{"compound": "TiGeO4(100) surface", "space_group": "No. 65", "system": "9.6 Å thick layer", "method": "DFT (PBE)", "remark": "doubtful: it includes the strain energy of another functional's geometry", "E_surf [J m-2]": 0.62}
{"compound": "ZrBaS3(11-20) surface", "space_group": "No. 156", "system": "6.7 Å thick layer", "method": "DFT (PBEsol)", "E_surf [J m-2]": 0.17}
{"compound": "Sc2S3(010) surface", "space_group": "No. 12", "system": "16.4 Å thick layer", "method": "DFT (PBEsol)", "E_surf [J m-2]": 0.59}
{"compound": "Ag2In3", "space_group": "P-3m1", "system": "(0001) surface, 11.7 Å film", "method": "DFT (PBEsol)", "E_surf [J m-2]": 0.56}